First-principles data

| Crystal | Space group | Functional | Shear modulus [GPa] | Modulus of elasticity [GPa] | Poisson's ratio | Density [g/cc] | B [GPa] | Elastic anisotropy (universal index) | measured |
|---|---|---|---|---|---|---|---|---|---|
| CuIn₂GeO₆ | P1, triclinic | r2SCAN meta-GGA | 67.7 | 179 | 0.32 | 6.90 | 160 | 0.48 | - |
| Ag₂PtF₆ | R3̄, rhombohedral | r2SCAN+rVV10 | 6.6 | 19.0 | 0.43 | 7.15 | 36.7 | 14 | - |
| Sc2Pd8Te | P4/mmm | r2SCAN meta-GGA | 58.0 | 154 | 0.33 | 9.65 | 147 | 0.47 | - |
| Pt₅GaSn | P4/mmm, tetragonal | r2SCAN meta-GGA | 68.6 | 184 | 0.34 | 16.4 | 197 | 0.62 | - |
| V₄WMn₅ | P4/mmm, tetragonal | r2SCAN meta-GGA | 79.8 | 191 | 0.20 | 8.30 | 104 | 0.09 | - |
| Sc₂Co₃Sn | P6₃/mmc, hexagonal | r2SCAN meta-GGA | 52.6 | 137 | 0.31 | 6.72 | 118 | 0.56 | - |
| Ti₅C₃As₂ | R3̄m, rhombohedral | r2SCAN meta-GGA | 90.8 | 236 | 0.30 | 5.60 | 194 | 1.4 | - |
| Ba₄InO₂ | Ima2, orthorhombic | r2SCAN+rVV10 | 9.8 | 26.3 | 0.34 | 5.28 | 26.5 | 4.0 | - |
| Ag₈ZnAl₂ | C2/m, monoclinic | r2SCAN meta-GGA | 29.9 | 82.2 | 0.37 | 8.97 | 107 | 3.4 | - |
| Ag3F4 | P63/m | r2SCAN meta-GGA | 6.2 | 18.0 | 0.46 | 6.19 | 65.3 | 4.2 | - |
| wurtzite AlN | P63mc | r2SCAN meta-GGA | 133 | 329 | 0.24 | 3.27 | 210 | 0.03 | shear modulus = 137 GPa (ceramic, 298 K, hot-pressed), Young's modulus = 330 GPa (hexagonal), Poisson's ratio = 0.238 (ceramic, hot pressed, 2 um grains, 1% voids), density = 3.3 g/cm³ (ceramic, 99% purity), bulk modulus = 194 GPa (4-coordinated) |
| Ca₅Au₄ | P2₁/c, monoclinic | r2SCAN meta-GGA | 16.9 | 45.1 | 0.33 | 6.96 | 44.3 | 0.38 | - |
| Ti₄Ru₅Ga | P4/mmm, tetragonal | r2SCAN meta-GGA | 115 | 296 | 0.29 | 8.94 | 230 | 0.28 | - |
| La₂CoInSn | P4/mmm, tetragonal | r2SCAN meta-GGA | 32.4 | 82.6 | 0.28 | 7.02 | 59.8 | 0.70 | - |
| gunningite (ZnSO₄·H₂O) | - | r2SCAN meta-GGA | 28.0 | 73.1 | 0.30 | 3.36 | 56.7 | 0.90 | density = 3.28 g/cm³ (288 K) |
| CrPd₆Cu | P4/mmm, tetragonal | r2SCAN meta-GGA | 56.2 | 152 | 0.35 | 10.8 | 173 | 0.94 | - |
| Sc₃GeSe₂ | Immm, orthorhombic | r2SCAN meta-GGA | 57.1 | 140 | 0.22 | 4.90 | 83.6 | 0.41 | - |
| Zr₂ON₂ | P1, triclinic | r2SCAN meta-GGA | 99.6 | 258 | 0.30 | 5.76 | 212 | 0.03 | - |
| CaNi₂Sn | P6₃/mmc, hexagonal | r2SCAN meta-GGA | 34.2 | 87.9 | 0.28 | 5.82 | 60.0 | 2.1 | - |
| TiNiPdIn | F4̄3m, cubic | r2SCAN meta-GGA | 35.3 | 98.5 | 0.40 | 8.91 | 159 | 2.8 | - |
| C₁₁H₁₀N₂O₂S₂ | P1̄, triclinic | r2SCAN+rVV10 | 5.1 | 13.7 | 0.33 | 1.64 | 12.9 | 5.0 | - |
| Zr₂C | R3̄m, rhombohedral | r2SCAN meta-GGA | 65.1 | 166 | 0.27 | 6.21 | 121 | 2.0 | - |
| Nb12Sn3Sb | Pmmm | r2SCAN meta-GGA | 45.6 | 126 | 0.38 | 8.89 | 173 | 0.14 | - |
| ordered LaIn₁.₅Al₀.₅ | Fmmm, orthorhombic | r2SCAN meta-GGA | 33.6 | 83.9 | 0.25 | 6.55 | 49.2 | 3.5 | - |